Calculated properties

[hybrid DFT (HSE06)] silicon (Si), substitutional Cl, net spin 1 μB at charge +2 and 0 μB at charge +1 (remark: the spin is unsure; may be a broken-symmetry spin state; such values missed their lab check): relaxation energy (charge +2, from the geometry of charge +1) = 0.09 eV, Huang Rhys factor (charge +2, from the geometry of charge +1) = 5.1, effective phonon energy (charge +2, along the +2/+1 configuration coordinate) = 18 meV, relaxation energy (charge +1, from the geometry of charge +2) = 0.07 eV, Huang Rhys factor (charge +1, from the geometry of charge +2) = 4.2, effective phonon energy (charge +1, along the +2/+1 configuration coordinate) = 17 meV
[DD-r2SCAN] monoclinic hafnia [P21/c], vanadium on the Hf site, net spin 1 μB at charge 0 and 2 μB at charge -1 (remark: such values missed their lab check): relaxation energy (charge 0, from the geometry of charge -1) = 1.09 eV, Huang Rhys factor (charge 0, from the geometry of charge -1) = 23, effective phonon energy (charge 0, along the 0/-1 configuration coordinate) = 42 meV, relaxation energy (charge -1, from the geometry of charge 0) = 1.25 eV, Huang Rhys factor (charge -1, from the geometry of charge 0) = 27, effective phonon energy (charge -1, along the 0/-1 configuration coordinate) = 41 meV
[hybrid DFT (HSE06)] β-silicon nitride [P63/m], complex formed by Mg on the Si site and a missing N atom, on the N site with 3 Si neighbours at a mean 1.73 Å, net spin 0 μB at charge -1 and 1 μB at charge -2 (remark: such values missed their lab check): relaxation energy (charge -1, from the geometry of charge -2) = 0.96 eV, Huang Rhys factor (charge -1, from the geometry of charge -2) = 23, effective phonon energy (charge -1, along the -1/-2 configuration coordinate) = 36 meV, relaxation energy (charge -2, from the geometry of charge -1) = 0.99 eV, Huang Rhys factor (charge -2, from the geometry of charge -1) = 22, effective phonon energy (charge -2, along the -1/-2 configuration coordinate) = 38 meV
[hybrid DFT (HSE06)] monoclinic IGZO (InGaZnO4) [P2/m], complex formed by a F interstitial and a H interstitial, with its cations ordered, net spin 1 μB at charge +1 and 0 μB at charge 0 (remark: the same atoms are lower as another defect; from an extrapolated curve; such values missed their lab check): relaxation energy (charge +1, from the geometry of charge 0) = 1.09 eV, Huang Rhys factor (charge +1, from the geometry of charge 0) = 38
[hybrid DFT (HSE06)] alpha-quartz SiO2 [P3221], C on Si's site, net spin 1 μB at charge +1 and 0 μB at charge 0 (remark: from an extrapolated curve; such values missed their lab check): relaxation energy (charge +1, from the geometry of charge 0) = 2.16 eV
[hybrid DFT (HSE06)] zincblende Si0.5Ge0.5 [F-43m], complex formed by Sb on the Si site and a missing Ge atom, an ordered alloy, net spin 1 μB at charge 0 and 0 μB at charge -1 (remark: the same atoms are lower as another defect; may be a broken-symmetry spin state; it has rearranged away from the named sites; a lower electronic state was found; such values missed their lab check): relaxation energy (charge 0, from the geometry of charge -1) = 0.38 eV, relaxation energy (charge -1, from the geometry of charge 0) = 0.12 eV
[hybrid DFT (HSE06)] aluminum nitride (AlN), C interstitial, net spin 1 μB at charge +1 and 2 μB at charge 0 (remark: the spin is unsure; such values missed their lab check): relaxation energy (charge +1, from the geometry of charge 0) = 1.12 eV, Huang Rhys factor (charge +1, from the geometry of charge 0) = 19, effective phonon energy (charge +1, along the +1/0 configuration coordinate) = 55 meV, relaxation energy (charge 0, from the geometry of charge +1) = 1.03 eV, Huang Rhys factor (charge 0, from the geometry of charge +1) = 15, effective phonon energy (charge 0, along the +1/0 configuration coordinate) = 61 meV
[HISS] 4H-silicon carbide [P63mc], Cr on the Si site, on the quasi-cubic site of Si, net spin 3 μB at charge -1 and 4 μB at charge -2 (remark: such values missed their lab check): relaxation energy (charge -1, from the geometry of charge -2) = 0.41 eV, Huang Rhys factor (charge -1, from the geometry of charge -2) = 5.0, effective phonon energy (charge -1, along the -1/-2 configuration coordinate) = 75 meV, relaxation energy (charge -2, from the geometry of charge -1) = 0.40 eV, Huang Rhys factor (charge -2, from the geometry of charge -1) = 5.0, effective phonon energy (charge -2, along the -1/-2 configuration coordinate) = 73 meV
[hybrid DFT (HSE06)] corundum (aluminum oxide), Os on the Al site, net spin 1 μB at charge 0 and 0 μB at charge -1 (remark: such values missed their lab check): relaxation energy (charge 0, from the geometry of charge -1) = 1.14 eV, Huang Rhys factor (charge 0, from the geometry of charge -1) = 15, effective phonon energy (charge 0, along the 0/-1 configuration coordinate) = 64 meV, relaxation energy (charge -1, from the geometry of charge 0) = 1.10 eV, Huang Rhys factor (charge -1, from the geometry of charge 0) = 15, effective phonon energy (charge -1, along the 0/-1 configuration coordinate) = 62 meV
[hybrid DFT (HSE06)] germanium (Ge), C interstitial, net spin 1 μB at charge +1 and 0 μB at charge 0 (remark: the spin is unsure; such values missed their lab check): relaxation energy (charge +1, from the geometry of charge 0) = 0.26 eV, Huang Rhys factor (charge +1, from the geometry of charge 0) = 13, effective phonon energy (charge +1, along the +1/0 configuration coordinate) = 20 meV, relaxation energy (charge 0, from the geometry of charge +1) = 0.13 eV, Huang Rhys factor (charge 0, from the geometry of charge +1) = 9.2, effective phonon energy (charge 0, along the +1/0 configuration coordinate) = 14 meV
[DD-r2SCAN] cubic diamond (carbon), Ge-vacancy complex, net spin 1 μB at charge +1 and 2 μB at charge 0 (remark: such values missed their lab check): relaxation energy (charge +1, from the geometry of charge 0) = 0.06 eV, Huang Rhys factor (charge +1, from the geometry of charge 0) = 0.55, effective phonon energy (charge +1, along the +1/0 configuration coordinate) = 116 meV, relaxation energy (charge 0, from the geometry of charge +1) = 0.07 eV, Huang Rhys factor (charge 0, from the geometry of charge +1) = 0.55, effective phonon energy (charge 0, along the +1/0 configuration coordinate) = 119 meV
[DD-r2SCAN] wurtzite GaN [P63mc], interstitial Ni, net spin 1 μB at charge +1 and 0 μB at charge 0 (remark: such values missed their lab check): relaxation energy (charge +1, from the geometry of charge 0) = 0.90 eV, Huang Rhys factor (charge +1, from the geometry of charge 0) = 34, effective phonon energy (charge +1, along the +1/0 configuration coordinate) = 23 meV, relaxation energy (charge 0, from the geometry of charge +1) = 0.80 eV, Huang Rhys factor (charge 0, from the geometry of charge +1) = 27, effective phonon energy (charge 0, along the +1/0 configuration coordinate) = 26 meV
[hybrid DFT (HSE06)] monoclinic zirconium dioxide [P21/c], Si on the Zr site, net spin 1 μB at charge -1 and 0 μB at charge -2 (remark: such values missed their lab check): relaxation energy (charge -1, from the geometry of charge -2) = 1.19 eV, Huang Rhys factor (charge -1, from the geometry of charge -2) = 21, effective phonon energy (charge -1, along the -1/-2 configuration coordinate) = 52 meV, relaxation energy (charge -2, from the geometry of charge -1) = 0.91 eV, Huang Rhys factor (charge -2, from the geometry of charge -1) = 17, effective phonon energy (charge -2, along the -1/-2 configuration coordinate) = 46 meV
[HISS] monoclinic gallium(III) oxide, Te on the O site, on the O site with 3 Ga neighbours at a mean 1.91 Å, net spin 1 μB at charge +3 and 0 μB at charge +2 (remark: one charge is never the lowest (negative U); such values missed their lab check): relaxation energy (charge +3, from the geometry of charge +2) = 1.17 eV, Huang Rhys factor (charge +3, from the geometry of charge +2) = 46, effective phonon energy (charge +3, along the +3/+2 configuration coordinate) = 21 meV, relaxation energy (charge +2, from the geometry of charge +3) = 1.30 eV, Huang Rhys factor (charge +2, from the geometry of charge +3) = 49, effective phonon energy (charge +2, along the +3/+2 configuration coordinate) = 22 meV